Calculated properties

Mo (Im-3m), randomly placed Ru atoms on Mo sites, 6.0 per 100 lattice sites by GGA-PBEsol → minimum Ru–Ru nearest-neighbor distance 2.83 Å, smallest separation between any ruthenium atom and its nearest molybdenum neighbour 2.60 Å, minimum Mo–Mo nearest-neighbor distance 2.61 Å